Al6Ru (Cmcm, No. 63), mercury substituting for aluminum (HgAl) (site 3 of 3), 1 in 24 by r2SCAN => unit cell dimension a 7.527 Å, unit-cell edge length b 6.573 Å, c lattice constant 8.920 Å, ⟨dNN⟩ (dopant site, 11-fold coordination) 2.895 Å, ΔV_atom/V_atom 1.546 %
open-framework silicon (Si24) (Cmcm, No. 63), beryllium on a lattice site (BeSi) (site 2 of 3), 1.67% Be by r2SCAN => unit cell dimension a 3.779 Å, unit-cell edge length b 10.73 Å, c lattice constant 12.74 Å, ⟨dNN⟩ (dopant site, 4-fold coordination) 2.279 Å, ΔV_atom/V_atom -0.815 %
GaZnPdSr (R3m, No. 160), barium substituting for strontium (BaSr), 1 in 8 by r2SCAN => unit cell dimension a 4.387 Å, c lattice constant 16.56 Å, ⟨dNN⟩ (dopant site, 11-fold coordination) 3.464 Å, ΔV_atom/V_atom 1.046 %
GaIr4La2Si3 (C222, No. 21), gadolinium substituting for lanthanum (GdLa), 1 in 6 by PBEsol => unit cell dimension a 5.884 Å, unit-cell edge length b 5.884 Å, c lattice constant 10.04 Å, ⟨dNN⟩ (dopant site, 16-fold coordination) 3.200 Å, ΔV_atom/V_atom -0.733 %
PbSrSTe (R3m, No. 160) by HSE06 => unit cell dimension a 4.456 Å, c lattice constant 22.02 Å, density 5.981 g/cm^3, nearest-neighbor distance averaged over all atoms 3.072 Å, mean Te–neighbor distance (6 nearest neighbors) 3.273 Å
gallium(III) telluride (Ga2Te3) (I4_1md, No. 109) by r2SCAN => unit cell dimension a 7.753 Å, c lattice constant 11.90 Å
CuIn2S2Se2 (C2), Br substituting for Se, 1 in 10 by r2SCAN => unit cell dimension a 7.771 Å, unit-cell edge length b 11.44 Å, c lattice constant 5.528 Å, ⟨dNN⟩ (dopant site, 3-fold coordination) 2.779 Å, ΔV_atom/V_atom 1.192 %
perovskite strontium hafnium sulfide, scandium substituting for strontium (ScSr), 1 in 8 by r2SCAN => unit cell dimension a 7.068 Å, unit-cell edge length b 9.681 Å, c lattice constant 6.671 Å, ⟨dNN⟩ (dopant site, 8-fold coordination) 2.916 Å, ΔV_atom/V_atom -2.007 %
ilmenite-type lithium niobate (R-3, No. 148), zinc substituting for niobium (ZnNb), 25% Zn by r2SCAN => unit cell dimension a 5.168 Å, c lattice constant 14.48 Å, ⟨dNN⟩ (dopant site, 6-fold coordination) 2.098 Å, ΔV_atom/V_atom 0.280 %
Ag5MgCa4 (P4/mmm, No. 123), hafnium substituting for calcium (HfCa) (8-fold site), 1 in 16 by r2SCAN => unit cell dimension a 3.584 Å, c lattice constant 18.16 Å, ⟨dNN⟩ (dopant site, 8-fold coordination) 2.902 Å, ΔV_atom/V_atom -1.334 %
CdI2-type tin diselenide, calcium substituting for tin (CaSn), 1 in 9 by r2SCAN+D3(BJ) => unit cell dimension a 3.892 Å, c lattice constant 5.910 Å, ⟨dNN⟩ (dopant site, 6-fold coordination) 2.862 Å, ΔV_atom/V_atom -1.710 %
hafnium trisulfide (HfS3) (P2_1/m, No. 11), palladium substituting for hafnium (PdHf), 1 in 8 by r2SCAN+D3(BJ) => unit cell dimension a 5.071 Å, unit-cell edge length b 3.612 Å, c lattice constant 9.027 Å, ⟨dNN⟩ (dopant site, 8-fold coordination) 2.693 Å, ΔV_atom/V_atom 0.677 %
Ti2MoGe6 (C222), Hf substituting for Ti, 1 in 8 by r2SCAN => unit cell dimension a 4.907 Å, unit-cell edge length b 8.526 Å, c lattice constant 6.726 Å, ⟨dNN⟩ (dopant site, 10-fold coordination) 2.806 Å, ΔV_atom/V_atom 1.016 %
In6GaAlN8 (Cm) by r2SCAN => unit cell dimension a 12.68 Å, unit-cell edge length b 3.428 Å, c lattice constant 11.94 Å
Al4Ni2CoIr (R-3m, No. 166), palladium substituting for iridium (PdIr), 1 in 4 by r2SCAN => unit cell dimension a 4.113 Å, c lattice constant 20.16 Å, ⟨dNN⟩ (dopant site, 14-fold coordination) 2.713 Å, ΔV_atom/V_atom 0.130 %
Al5Ni3PtTi (P1, No. 1) by r2SCAN => unit cell dimension a 3.887 Å, unit-cell edge length b 5.278 Å, c lattice constant 7.081 Å
Ga2In2PSb3 (Amm2, No. 38), silicon substituting for gallium (SiGa) (next to 4 Sb), 1 in 8 by r2SCAN => unit cell dimension a 4.376 Å, unit-cell edge length b 8.757 Å, c lattice constant 12.38 Å, ⟨dNN⟩ (dopant site, 4-fold coordination) 2.595 Å, ΔV_atom/V_atom 0.260 %
LiP (P21/c), Mg substituting for Li (9-fold site), 1 in 32 by r2SCAN => unit cell dimension a 5.609 Å, unit-cell edge length b 4.959 Å, c lattice constant 10.22 Å, ⟨dNN⟩ (dopant site, 9-fold coordination) 2.805 Å, ΔV_atom/V_atom 0.180 %
Zn8TiMg3 (P3m1, No. 156) by r2SCAN => unit cell dimension a 5.092 Å, c lattice constant 8.346 Å
Zr4YO9 (P1, No. 1) by r2SCAN => unit cell dimension a 5.196 Å, unit-cell edge length b 6.051 Å, c lattice constant 6.310 Å
GaNiYb (Pnma, No. 62) by r2SCAN => unit cell dimension a 6.807 Å, unit-cell edge length b 4.233 Å, c lattice constant 7.244 Å, density 9.593 g/cm^3, nearest-neighbor distance averaged over all atoms 2.609 Å, smallest interatomic separation 2.488 Å
rubidium tetrachloroaurate (RbAuCl4) (C2/c, No. 15), selenium substituting for chlorine (SeCl) (4-fold site), 1 in 24 by HSE06 => unit cell dimension a 12.59 Å, unit-cell edge length b 6.068 Å, c lattice constant 10.43 Å, average distance from the impurity site to its closest neighbour 2.382 Å, ΔV_atom/V_atom 1.525 %
AuLaS2 (Pbcm, No. 57) by r2SCAN => unit cell dimension a 6.344 Å, unit-cell edge length b 7.392 Å, c lattice constant 7.867 Å
Al3In4As6Sb (Cm, No. 8), tin substituting for indium (SnIn) (site 1 of 4), 1 in 12 by r2SCAN => unit cell dimension a 7.355 Å, unit-cell edge length b 4.248 Å, c lattice constant 24.43 Å, ⟨dNN⟩ (dopant site, 4-fold coordination) 2.684 Å, ΔV_atom/V_atom 0.817 %